Relaxed structures from a DFT study of the etch step (*Si)2(*SiH)Si• + COF2(g) → (*Si)2(*SiH)SiF + COF(g) (the dangling bond taking F from COF2) on Si(100)-(2×1), with one H on each dimer atom

They can include metastable forms, forms that only their symmetry keeps from distorting, and reference structures, such as a clean host or a free molecule. Many lattices were held, and may come from another functional. Learned potentials proposed many of the starting structures, and made any amorphous part.

A slab (1 C, 2 F, 23 H, 1 O and 56 Si atoms, net moment 1 μB), relaxed in r2SCAN+rVV10 with the first 32 atoms held:
83
Lattice="10.8715 0 0 0 10.8715 0 0 0 25" pbc="T T F"
H 0.806 0.806 6.005
H 6.239 0.804 6
H 1.912 1.912 6.005
H 7.35 1.914 6
H 3.524 3.524 6.005
H 8.957 3.522 6
H 4.63 4.63 6.005
H 10.068 4.632 6
H 0.804 6.239 6
H 6.242 6.242 6.005
H 7.348 7.348 6.005
H 1.914 7.35 6
H 3.522 8.957 6
H 8.959 8.959 6.005
H 4.632 10.068 6
H 10.066 10.066 6.005
Si 0 0 6.928
Si 5.436 0 6.928
Si 2.718 2.718 6.928
Si 8.154 2.718 6.928
Si 0 5.436 6.928
Si 5.436 5.436 6.928
Si 2.718 8.154 6.928
Si 8.154 8.154 6.928
Si 4.077 1.359 8.287
Si 9.513 1.359 8.287
Si 1.359 4.077 8.287
Si 6.795 4.077 8.287
Si 4.077 6.795 8.287
Si 9.513 6.795 8.287
Si 1.359 9.513 8.287
Si 6.795 9.513 8.287
Si 8.129 0.024 9.642
Si 5.456 2.697 9.644
Si 10.851 2.741 9.642
Si 8.178 5.412 9.64
Si 2.694 5.459 9.643
Si 0.023 8.13 9.642
Si 5.415 8.174 9.642
Si 2.742 10.848 9.64
Si 1.362 1.359 10.913
Si 4.072 4.078 10.921
Si 6.798 6.794 10.916
Si 9.51 9.51 10.913
Si 6.795 1.361 11.081
Si 9.516 4.079 11.08
Si 1.357 6.793 11.084
Si 4.076 9.509 11.077
Si -0.001 0 12.22
Si 2.718 2.718 12.238
Si 5.435 5.435 12.232
Si 8.158 8.149 12.232
Si 8.158 2.723 12.477
Si 10.867 5.441 12.49
Si 2.712 8.156 12.48
Si 5.434 10.867 12.474
Si 9.591 1.284 13.71
Si 4.003 1.426 13.718
Si 1.42 3.998 13.728
Si 6.726 4.157 13.717
Si 4.151 6.731 13.721
Si 9.435 6.875 13.737
Si 6.87 9.436 13.712
Si 1.276 9.592 13.715
Si 2.21 0.502 14.933
Si 0.504 2.199 14.942
Si 4.947 3.209 14.928
Si 3.253 4.901 14.872
Si 7.642 5.946 14.946
Si 5.944 7.652 14.938
Si 10.355 8.678 14.939
Si 8.654 10.375 14.925
H 2.585 0.117 16.326
H 0.125 2.551 16.34
H 5.319 2.839 16.324
H 8.001 5.567 16.343
H 5.565 8.035 16.33
H 10.723 8.346 16.343
H 8.275 10.756 16.318
O 0.068 5.479 16.607
C 0.932 5.558 17.402
F 1.618 6.641 17.7
F 1.361 4.584 18.177

A slab (1 C, 2 F, 23 H, 1 O and 56 Si atoms, net moment 1 μB), relaxed in r2SCAN+rVV10 with the first 32 atoms held:
83
Lattice="10.8715 0 0 0 10.8715 0 0 0 25" pbc="T T F"
H 0.806 0.806 6.005
H 6.239 0.804 6
H 1.912 1.912 6.005
H 7.35 1.914 6
H 3.524 3.524 6.005
H 8.957 3.522 6
H 4.63 4.63 6.005
H 10.068 4.632 6
H 0.804 6.239 6
H 6.242 6.242 6.005
H 7.348 7.348 6.005
H 1.914 7.35 6
H 3.522 8.957 6
H 8.959 8.959 6.005
H 4.632 10.068 6
H 10.066 10.066 6.005
Si 0 0 6.928
Si 5.436 0 6.928
Si 2.718 2.718 6.928
Si 8.154 2.718 6.928
Si 0 5.436 6.928
Si 5.436 5.436 6.928
Si 2.718 8.154 6.928
Si 8.154 8.154 6.928
Si 4.077 1.359 8.287
Si 9.513 1.359 8.287
Si 1.359 4.077 8.287
Si 6.795 4.077 8.287
Si 4.077 6.795 8.287
Si 9.513 6.795 8.287
Si 1.359 9.513 8.287
Si 6.795 9.513 8.287
Si 8.131 0.022 9.641
Si 5.458 2.694 9.643
Si 10.85 2.742 9.642
Si 8.178 5.412 9.642
Si 2.693 5.459 9.642
Si 0.024 8.128 9.642
Si 5.414 8.174 9.641
Si 2.74 10.852 9.641
Si 1.363 1.366 10.918
Si 4.073 4.075 10.915
Si 6.796 6.793 10.916
Si 9.511 9.509 10.913
Si 6.798 1.36 11.081
Si 9.517 4.079 11.082
Si 1.355 6.789 11.085
Si 4.076 9.511 11.074
Si 0.001 0 12.22
Si 2.718 2.726 12.243
Si 5.436 5.429 12.227
Si 8.159 8.146 12.233
Si 8.164 2.718 12.479
Si 10.868 5.435 12.496
Si 2.714 8.154 12.474
Si 5.438 10.865 12.473
Si 9.598 1.281 13.716
Si 4.007 1.425 13.713
Si 1.426 4.001 13.748
Si 6.728 4.152 13.714
Si 4.156 6.729 13.712
Si 9.434 6.869 13.74
Si 6.874 9.435 13.714
Si 1.279 9.588 13.71
Si 2.22 0.493 14.931
Si 0.516 2.191 14.95
Si 4.955 3.201 14.926
Si 3.263 4.913 14.911
Si 7.637 5.942 14.947
Si 5.943 7.649 14.936
Si 10.366 8.667 14.94
Si 8.663 10.367 14.93
H 2.602 0.102 16.319
H 0.14 2.538 16.348
H 5.314 2.848 16.332
H 7.979 5.562 16.347
H 5.558 8.028 16.326
H 10.752 8.321 16.337
H 8.28 10.751 16.32
F 2.924 5.319 16.449
O 10.792 5.347 16.492
C 0.484 5.404 17.519
F 0.848 4.392 18.292

A slab (1 C, 2 F, 23 H, 1 O and 56 Si atoms, net moment 1 μB), relaxed in r2SCAN+rVV10 with the first 32 atoms held:
83
Lattice="10.8715 0 0 0 10.8715 0 0 0 25" pbc="T T F"
H 0.806 0.806 6.005
H 6.239 0.804 6
H 1.912 1.912 6.005
H 7.35 1.914 6
H 3.524 3.524 6.005
H 8.957 3.522 6
H 4.63 4.63 6.005
H 10.068 4.632 6
H 0.804 6.239 6
H 6.242 6.242 6.005
H 7.348 7.348 6.005
H 1.914 7.35 6
H 3.522 8.957 6
H 8.959 8.959 6.005
H 4.632 10.068 6
H 10.066 10.066 6.005
Si 0 0 6.928
Si 5.436 0 6.928
Si 2.718 2.718 6.928
Si 8.154 2.718 6.928
Si 0 5.436 6.928
Si 5.436 5.436 6.928
Si 2.718 8.154 6.928
Si 8.154 8.154 6.928
Si 4.077 1.359 8.287
Si 9.513 1.359 8.287
Si 1.359 4.077 8.287
Si 6.795 4.077 8.287
Si 4.077 6.795 8.287
Si 9.513 6.795 8.287
Si 1.359 9.513 8.287
Si 6.795 9.513 8.287
Si 8.129 0.024 9.642
Si 5.455 2.698 9.645
Si 10.85 2.742 9.642
Si 8.177 5.413 9.64
Si 2.693 5.459 9.643
Si 0.022 8.13 9.641
Si 5.414 8.175 9.642
Si 2.741 10.848 9.639
Si 1.361 1.358 10.914
Si 4.071 4.079 10.922
Si 6.798 6.795 10.916
Si 9.51 9.51 10.913
Si 6.794 1.361 11.082
Si 9.513 4.079 11.08
Si 1.355 6.793 11.083
Si 4.075 9.511 11.077
Si 10.869 -0.001 12.221
Si 2.716 2.718 12.237
Si 5.435 5.435 12.233
Si 8.158 8.149 12.233
Si 8.156 2.722 12.479
Si 10.864 5.44 12.488
Si 2.71 8.158 12.478
Si 5.434 10.868 12.476
Si 9.589 1.283 13.711
Si 4 1.426 13.72
Si 1.416 3.997 13.725
Si 6.724 4.158 13.721
Si 4.151 6.735 13.718
Si 9.434 6.873 13.739
Si 6.87 9.436 13.714
Si 1.275 9.591 13.717
Si 2.208 0.503 14.936
Si 0.502 2.2 14.942
Si 4.941 3.212 14.931
Si 3.25 4.904 14.862
Si 7.641 5.946 14.95
Si 5.942 7.652 14.939
Si 10.356 8.675 14.942
Si 8.654 10.373 14.929
H 2.583 0.121 16.33
H 0.119 2.55 16.339
H 5.307 2.847 16.33
H 7.997 5.569 16.347
H 5.56 8.035 16.33
H 10.728 8.339 16.345
H 8.276 10.756 16.321
O 0.05 5.461 16.668
C 0.947 5.523 17.427
F 1.629 6.606 17.735
F 1.425 4.529 18.145

A slab (1 C, 2 F, 23 H, 1 O and 56 Si atoms, net moment 1 μB), relaxed in r2SCAN+rVV10 with the first 32 atoms held:
83
Lattice="10.8715 0 0 0 10.8715 0 0 0 25" pbc="T T F"
H 0.806 0.806 6.005
H 6.239 0.804 6
H 1.912 1.912 6.005
H 7.35 1.914 6
H 3.524 3.524 6.005
H 8.957 3.522 6
H 4.63 4.63 6.005
H 10.068 4.632 6
H 0.804 6.239 6
H 6.242 6.242 6.005
H 7.348 7.348 6.005
H 1.914 7.35 6
H 3.522 8.957 6
H 8.959 8.959 6.005
H 4.632 10.068 6
H 10.066 10.066 6.005
Si 0 0 6.928
Si 5.436 0 6.928
Si 2.718 2.718 6.928
Si 8.154 2.718 6.928
Si 0 5.436 6.928
Si 5.436 5.436 6.928
Si 2.718 8.154 6.928
Si 8.154 8.154 6.928
Si 4.077 1.359 8.287
Si 9.513 1.359 8.287
Si 1.359 4.077 8.287
Si 6.795 4.077 8.287
Si 4.077 6.795 8.287
Si 9.513 6.795 8.287
Si 1.359 9.513 8.287
Si 6.795 9.513 8.287
Si 8.129 0.025 9.642
Si 5.455 2.699 9.646
Si 10.85 2.74 9.642
Si 8.177 5.412 9.64
Si 2.694 5.46 9.643
Si 0.023 8.131 9.641
Si 5.413 8.175 9.642
Si 2.741 10.847 9.64
Si 1.361 1.356 10.915
Si 4.073 4.081 10.924
Si 6.796 6.793 10.914
Si 9.512 9.513 10.913
Si 6.793 1.361 11.083
Si 9.511 4.076 11.078
Si 1.359 6.797 11.082
Si 4.076 9.512 11.079
Si 2.717 2.717 12.236
Si 5.435 5.437 12.238
Si 8.154 8.154 12.225
Si 0 10.87 12.226
Si 8.155 2.721 12.482
Si 10.865 5.44 12.477
Si 2.714 8.16 12.483
Si 5.433 10.869 12.48
Si 9.59 1.281 13.716
Si 4 1.431 13.723
Si 1.416 4.001 13.718
Si 6.722 4.155 13.725
Si 4.156 6.738 13.725
Si 9.432 6.873 13.72
Si 6.872 9.435 13.714
Si 1.278 9.592 13.726
Si 2.207 0.509 14.943
Si 0.501 2.209 14.942
Si 4.936 3.217 14.938
Si 3.243 4.907 14.862
Si 7.647 5.946 14.944
Si 5.95 7.655 14.947
Si 10.357 8.664 14.938
Si 8.656 10.367 14.933
H 2.583 0.133 16.338
H 0.121 2.587 16.334
H 5.297 2.855 16.338
H 8.032 5.57 16.335
H 5.587 8.045 16.338
H 10.721 8.289 16.335
H 8.278 10.745 16.327
F 2.702 7.948 16.87
C 2.838 6.907 17.673
F 1.644 6.377 17.84
O 3.838 6.542 18.168

A slab (1 C, 2 F, 23 H, 1 O and 56 Si atoms, net moment 1 μB), relaxed in r2SCAN+rVV10 with the first 32 atoms held:
83
Lattice="10.8715 0 0 0 10.8715 0 0 0 25" pbc="T T F"
H 0.806 0.806 6.005
H 6.239 0.804 6
H 1.912 1.912 6.005
H 7.35 1.914 6
H 3.524 3.524 6.005
H 8.957 3.522 6
H 4.63 4.63 6.005
H 10.068 4.632 6
H 0.804 6.239 6
H 6.242 6.242 6.005
H 7.348 7.348 6.005
H 1.914 7.35 6
H 3.522 8.957 6
H 8.959 8.959 6.005
H 4.632 10.068 6
H 10.066 10.066 6.005
Si 0 0 6.928
Si 5.436 0 6.928
Si 2.718 2.718 6.928
Si 8.154 2.718 6.928
Si 0 5.436 6.928
Si 5.436 5.436 6.928
Si 2.718 8.154 6.928
Si 8.154 8.154 6.928
Si 4.077 1.359 8.287
Si 9.513 1.359 8.287
Si 1.359 4.077 8.287
Si 6.795 4.077 8.287
Si 4.077 6.795 8.287
Si 9.513 6.795 8.287
Si 1.359 9.513 8.287
Si 6.795 9.513 8.287
Si 8.129 0.025 9.641
Si 5.457 2.697 9.644
Si 10.85 2.74 9.642
Si 8.176 5.412 9.642
Si 2.694 5.46 9.642
Si 0.023 8.131 9.641
Si 5.413 8.176 9.642
Si 2.742 10.848 9.642
Si 1.359 1.358 10.916
Si 4.074 4.079 10.918
Si 6.796 6.796 10.916
Si 9.512 9.514 10.911
Si 6.794 1.36 11.082
Si 9.513 4.075 11.08
Si 1.36 6.796 11.081
Si 4.078 9.511 11.081
Si 10.87 -0.001 12.226
Si 2.719 2.719 12.234
Si 5.433 5.435 12.233
Si 8.154 8.157 12.226
Si 8.156 2.717 12.481
Si 10.868 5.439 12.477
Si 2.714 8.158 12.483
Si 5.436 10.87 12.48
Si 9.589 1.279 13.718
Si 4 1.429 13.721
Si 1.422 4.002 13.722
Si 6.72 4.152 13.718
Si 4.153 6.73 13.725
Si 9.439 6.878 13.716
Si 6.875 9.438 13.718
Si 1.278 9.592 13.721
Si 2.208 0.507 14.94
Si 0.502 2.207 14.939
Si 4.935 3.216 14.936
Si 3.24 4.912 14.884
Si 7.646 5.948 14.923
Si 5.947 7.655 14.941
Si 10.363 8.663 14.941
Si 8.661 10.366 14.94
H 2.584 0.13 16.334
H 0.123 2.586 16.332
H 5.31 2.841 16.33
H 8.042 5.562 16.311
H 5.575 8.033 16.335
H 10.742 8.281 16.333
H 8.281 10.746 16.332
F 5.425 5.466 17.807
C 6.54 5.629 18.497
F 7.062 4.436 18.691
O 6.977 6.65 18.874

A slab (1 C, 2 F, 23 H, 1 O and 56 Si atoms, net moment 1 μB), relaxed in r2SCAN+rVV10 with the first 32 atoms held:
83
Lattice="10.8715 0 0 0 10.8715 0 0 0 25" pbc="T T F"
H 0.806 0.806 6.005
H 6.239 0.804 6
H 1.912 1.912 6.005
H 7.35 1.914 6
H 3.524 3.524 6.005
H 8.957 3.522 6
H 4.63 4.63 6.005
H 10.068 4.632 6
H 0.804 6.239 6
H 6.242 6.242 6.005
H 7.348 7.348 6.005
H 1.914 7.35 6
H 3.522 8.957 6
H 8.959 8.959 6.005
H 4.632 10.068 6
H 10.066 10.066 6.005
Si 0 0 6.928
Si 5.436 0 6.928
Si 2.718 2.718 6.928
Si 8.154 2.718 6.928
Si 0 5.436 6.928
Si 5.436 5.436 6.928
Si 2.718 8.154 6.928
Si 8.154 8.154 6.928
Si 4.077 1.359 8.287
Si 9.513 1.359 8.287
Si 1.359 4.077 8.287
Si 6.795 4.077 8.287
Si 4.077 6.795 8.287
Si 9.513 6.795 8.287
Si 1.359 9.513 8.287
Si 6.795 9.513 8.287
Si 8.13 0.023 9.642
Si 5.457 2.697 9.644
Si 10.85 2.742 9.642
Si 8.178 5.413 9.64
Si 2.694 5.459 9.643
Si 0.022 8.13 9.642
Si 5.414 8.175 9.642
Si 2.741 10.848 9.64
Si 1.36 1.358 10.913
Si 4.073 4.078 10.92
Si 6.8 6.795 10.916
Si 9.51 9.51 10.914
Si 6.795 1.361 11.082
Si 9.514 4.079 11.08
Si 1.356 6.794 11.082
Si 4.076 9.511 11.077
Si 10.87 -0.001 12.223
Si 2.718 2.717 12.234
Si 5.438 5.433 12.23
Si 8.159 8.149 12.234
Si 8.157 2.721 12.479
Si 10.865 5.441 12.486
Si 2.711 8.158 12.478
Si 5.435 10.867 12.476
Si 9.591 1.283 13.713
Si 4.001 1.425 13.718
Si 1.418 3.996 13.722
Si 6.727 4.157 13.72
Si 4.155 6.734 13.713
Si 9.436 6.873 13.739
Si 6.871 9.436 13.716
Si 1.276 9.591 13.719
Si 2.209 0.504 14.936
Si 0.504 2.201 14.942
Si 4.944 3.21 14.927
Si 3.255 4.901 14.851
Si 7.644 5.944 14.95
Si 5.944 7.649 14.939
Si 10.358 8.675 14.943
Si 8.655 10.373 14.93
H 2.585 0.124 16.33
H 0.124 2.56 16.338
H 5.305 2.849 16.329
H 8.004 5.565 16.346
H 5.556 8.028 16.33
H 10.728 8.338 16.346
H 8.277 10.755 16.323
O 0.164 5.49 16.709
C 1.113 5.568 17.398
F 1.802 6.662 17.649
F 1.65 4.586 18.091
